Calculated properties

LDA run on ScIn₂N₃ (scandium indium nitride) in Immm, (010) facet, 11.6 Å thin film finished: calculated energy band gap = 0.70 eV